DyBiSe3 [Pnma] by r²SCAN+rVV10 -> calculated density 7.74 g/cc, formation energy ΔE<sub>cp</sub> relative to the most competing phases 56 meV/atom
L12 Al<sub>3</sub>Y by r²SCAN -> calculated density 3.70 g/cc, E<sub>coh</sub> 4.17 eV atom⁻¹, DOS at the Fermi level 0.275 per eV per atom; vs experiment: Al3Y (phase not stated): density 3.613 g/cm³ (X-ray density)
AlGa<sub>3</sub>P<sub>4</sub> [No. 215] by r²SCAN -> calculated density 3.67 g/cc, formation energy ΔE<sub>cp</sub> relative to the most competing phases 3 meV/atom, E<sub>coh</sub> 3.78 eV atom⁻¹
AlPtAc [No. 198] by r²SCAN -> calculated density 9.68 g/cc, formation energy ΔE<sub>cp</sub> relative to the most competing phases -47 meV/atom, E<sub>coh</sub> 5.38 eV atom⁻¹, DOS at the Fermi level 0.33 per eV per atom
naldrettite (Pd<sub>2</sub>Sb) by GGA-PBEsol -> calculated density 10.82 g/cc, formation energy ΔE<sub>cp</sub> relative to the most competing phases -5 meV/atom, DOS at the Fermi level 0.23 per eV per atom; vs experiment: density 10.694 g/cm³ (naldrettite, calculated from X-ray cell)
CrMgO<sub>4</sub> [No. 12] by r²SCAN -> calculated density 3.15 g/cc, formation energy ΔE<sub>cp</sub> relative to the most competing phases 14 meV/atom, E<sub>coh</sub> 5.02 eV atom⁻¹
TlHg<sub>3</sub> [No. 221] by r²SCAN -> calculated density 12.25 g/cc, formation energy ΔE<sub>cp</sub> relative to the most competing phases -7 meV/atom, E<sub>coh</sub> 0.90 eV atom⁻¹, DOS at the Fermi level 0.29 per eV per atom
ZrLiSb [No. 129] by r²SCAN+rVV10 -> calculated density 6.06 g/cc, formation energy ΔE<sub>cp</sub> relative to the most competing phases 44 meV/atom, E<sub>coh</sub> 4.22 eV atom⁻¹, DOS at the Fermi level 0.41 per eV per atom